Bi2MgTe4 in R-3m / HSE06 / calculated direct gap E_g^dir 1.18 eV / calculated band gap in the presence of spin-orbit coupling 0.12 eV / calculated minimum direct band gap with spin-orbit coupling 0.12 eV
KTl3Cl4 in Cmmm, #65 / r²SCAN+rVV10 / hole eff. mass (a direction) 0.45 mₑ / hole mass along the b-axis 0.46 mₑ / effective hole mass along the crystallographic c axis 0.47 mₑ
SrZn2In in Pmma, #51 / r²SCAN / mean net atomic charge of Sr from Bader analysis 1.31 e / mean net atomic charge of Zn from Bader analysis -0.29 e / mean net atomic charge of In from Bader analysis -0.73 e
RbKPtSe2 in Imm2, #44 / r²SCAN+rVV10 / convex hull distance ΔE_hull 6 meV per atom / crystal binding energy relative to isolated atoms 3.71 eV/atom / ρ 5.74 g/cm^3 / E_form (SOC) -1.038 eV/atom
Ca5Zr3F22 in P2_12_12, #18 / r²SCAN / first-neighbor distance r(Zr–F) 2.07 Å / first-neighbor distance r(Ca–F) 2.25 Å
CaPtF5 in C2/c, #15 / r²SCAN / abs(m_spin) on Pt (SOC) 0.41 μ_B
Ba(OH)F in Pmn2_1, #31 / r²SCAN+SOC / r2SCAN gap with SOC 4.92 eV
CuCdPtO4 in Imma, #74 / r²SCAN shifted to the HSE06 gap / static refractive index n(0) 2.35 / ε_inf 5.53 / index of refraction at 589 nm 2.49 / long-wavelength birefringence 0.135 / birefringence at a wavelength of 589 nm 0.161 / Abbe coefficient 10
Cs2ZnPdF6 in Fm-3m / r²SCAN / splitting between the top valence band and the next same-spin band 0.47 eV
RbSCl3 in P-1, #2 / r²SCAN+SOC / spin-orbit-induced spin splitting in the valence band 0.00 meV / VB spin-splitting coefficient α 0.00 eV Å / conduction-electron spin splitting 0.00 meV / spin-splitting coefficient α for conduction electrons 0.00 eV Å
Cr3Rh2Ir3 in Immm, #71 / r²SCAN / imaginary part of the interband dielectric function at 0.5 eV 130 / imaginary part of the interband dielectric function at 0.75 eV 87 / imaginary part of the interband dielectric function at 1 eV 64 / imaginary part of the interband dielectric function at 1.25 eV 50 / imaginary part of the interband dielectric function at 1.5 eV 41 / imaginary part of the interband dielectric function at 2 eV 36
Ca2CrF6 in P4_2/mnm, #136 / HSE06 / calculated E_g 3.58 eV
Au2Al in Cmc2_1, #36 / r²SCAN / real relative permittivity (n² − k²) at 633 nm -19 / Im(ε) at 633 nm 36
CaCdI4 in C2/m / r²SCAN+rVV10 / number of electrons in occupied 4d states per Cd atom 10 / occupied Cd 4d band center relative to the valence band maximum -7.61 eV / number of electrons in occupied 5p states per I atom 5.6 / occupied I 5p band center relative to the valence band maximum -1.28 eV
CaLaSn in I4/mmm / r²SCAN / real relative permittivity (n² − k²) at 633 nm 4.5 / Im(ε) at 633 nm 17
sodium trichloride in Pnma, #62 / r²SCAN / pressure coefficient of the band gap dE_g/dP 14.0 meV/GPa / calculated volume deformation potential of the band gap a_V -0.22 eV / calculated slope of the minimum direct gap vs. ln(V/V_0) -0.17 eV / incompressibility K 15.4 GPa
BaSrPtAg in Amm2, #38 / r²SCAN / mean net atomic charge of Ba from Bader analysis 1.16 e / mean net atomic charge of Sr from Bader analysis 1.33 e / mean net atomic charge of Pt from Bader analysis -1.57 e / mean net atomic charge of Ag from Bader analysis -0.92 e
LiIrSb in P4/nmm, #129 / r²SCAN / mean net atomic charge of Li from Bader analysis 0.87 e / mean net atomic charge of Ir from Bader analysis -0.95 e / mean net atomic charge of Sb from Bader analysis 0.08 e
ScHfSe3 in C2/m, #12 / r²SCAN / first-neighbor distance r(Hf–Se) 2.64 Å / first-neighbor distance r(Sc–Se) 2.67 Å
Ni3Cu in P-6m2, #187 / r²SCAN / zz component of the Cu electric-field-gradient tensor in its principal axis system -0.25 ×10²¹ V/m² / η of the EFG at Cu 0.00 / Cu NQCC (absolute value) 1.33 MHz / highest Cu NQR frequency 0.663 MHz
Sr2NiIn2Sn4 in I4/mmm / r²SCAN / real relative permittivity (n² − k²) at 633 nm -15 / Im(ε) at 633 nm 23
TaFe6P4 in P-6m2, #187 / r²SCAN / D(E_F) 0.54 per eV per atom
CdThBr6 in R-3, #148 / r²SCAN+rVV10 shifted to the HSE06 gap / static refractive index n(0) 2.00 / ε_inf 4.01 / index of refraction at 589 nm 2.07 / long-wavelength birefringence 0.002 / birefringence at a wavelength of 589 nm 0.004 / Abbe coefficient 21
Pd6Pt3Al in P2_1/m, #11 / r²SCAN / DOS at E_F with SOC 1.00 per eV per atom
CaMn3Ge2 in P6_3/mmc, #194 / r²SCAN / ΔE_f -0.37 eV/atom
Pd2InO4 in I41/a / r²SCAN / absorption cross section per unit volume of a small sphere in water from 400 to 700 nm 7.5 μm²/μm³ / absorption cross section per unit volume of a small sphere in water from 700 to 1350 nm 13 μm²/μm³
Cs2YPaSe4 in P2/m, #10 / r²SCAN+rVV10 / first-neighbor distance r(Y–Se) 2.90 Å / first-neighbor distance r(Pa–Se) 2.93 Å / first-neighbor distance r(Cs–Se) 3.54 Å
MgInGa14 in Amm2, #38 / r²SCAN / CIELAB lightness 95 / a* value 0.00 / CIELAB b* 0.00 / C* value in CIELAB color space 0.00
Nb2Rh3Pd3 in Pmmm, #47 / r²SCAN / mean net atomic charge of Nb from Bader analysis 1.50 e / mean net atomic charge of Rh from Bader analysis -0.51 e / mean net atomic charge of Pd from Bader analysis -0.48 e
C24H22FeN4O2 in P-1, #2 / HSE06 / calculated direct gap E_g^dir 4.41 eV / calculated band gap in the presence of spin-orbit coupling 4.37 eV
Ca3AuIn3Si2 in P-62m / r²SCAN / second-order elastic constant C11 113 GPa / second-order elastic constant C12 34.9 GPa / second-order elastic constant C13 33.5 GPa / second-order elastic constant C33 123 GPa / second-order elastic constant C44 49.6 GPa
Ra3SrZn2W2O12 in R3m / r²SCAN+SOC / spin-orbit-induced spin splitting in the valence band 0.00 meV / conduction-electron spin splitting 0.00 meV